* Sn2TaSSe5 [P3m1, #156], -2.25% biaxial (0001) strain at constant perpendicular cell length: r2SCAN+D3(BJ) calculated bandgap energy 0.00 eV
* MgInSb [R3m, #160], -1.2% equibiaxial strain in (0001): r²SCAN calculated bandgap energy 0.00 eV
* Sn2VS4Se2 [C2/m, #12]: HSE calculated bandgap energy 0.00 eV
* Cu3Co4Fe [Pmmm, #47], +3% biaxial (100) strain at constant perpendicular cell length: r²SCAN calculated bandgap energy 0.00 eV
* Sr3NiO [Pm-3m]: r²SCAN calculated bandgap energy 0.00 eV
* In4AuLiSr2 [Amm2, #38]: WC calculated bandgap energy 0.00 eV
* PbCo2Nb [Fm-3m, #225], constrained to the NbCo2Sn lattice: GGA-PBEsol calculated bandgap energy 0.00 eV
* ordered Zr0.5Ti0.5N [C2, #5]: HSE calculated bandgap energy 0.00 eV
* NiPt6Fe [P4/mmm, #123], +2% equibiaxial strain in (001): GGA-PBEsol calculated bandgap energy 0.00 eV
* BeAs2 [C2/c, #15], -0.8% equibiaxial strain in (001): TPSSh calculated bandgap energy 0.94 eV
* Nb5Se2 [I4/mmm, #139]: optB88-vdW calculated bandgap energy 0.00 eV
* TiPtO4 [Cmmm]: r2SCAN+D3(BJ) (remark: doubtful: the gap is so narrow that the bands may be crossed or inverted) calculated bandgap energy 0.11 eV
* ordered Zn0.75Hg0.25Se [Fmm2, #42], ordered, space group Aem2: GGA-PBEsol calculated bandgap energy 0.55 eV
* SrCa4Ag5 [P4/mmm], +0.5% biaxial strain in the (001) plane: HSE calculated bandgap energy 0.00 eV
* As4S2TeSeCl4 [Cm, #8]: TASK calculated bandgap energy 1.43 eV
* NaHS [P2_1/m, #11]: DD-PBE0 calculated bandgap energy 5.59 eV